Computed values

ordered Ga0.5Al0.5N (Cm, no. 8), -0.8% biaxial strain in the (001) plane by WC -> theoretical band gap 3.0 eV
Na4K2I5Cl (C2/m, no. 12) by HSE06 -> theoretical band gap 4.5 eV